r2SCAN+rVV10 run on clean Mo(110) surface, reaction MoOCl4 → MoOCl3* + Cl* at a full inhibitor layer of aniline (bound by aniline → C6H6N* + ½ H2; 2.6 per nm²), less one molecule per cell,, 1.54 nm² cell finished: Bader atomic charge of the Cl atom taking part in the reaction, at the transition state = -0.67 e